DFT results

Calculations on a (110)-oriented Mg₈La surface (I4/mmm) (13.6 Å film) with DFT-HSE06 yield a density of states within about 0.2 eV of the Fermi level of 0.521 states/eV per atom. Calculations on the (010) surface of Hf2ZrIrAu2Al3 (Amm2) (5.8 Å film) with MACE-MPA-0 (machine-learned potential) yield a surface energy of 1.8 J/m2.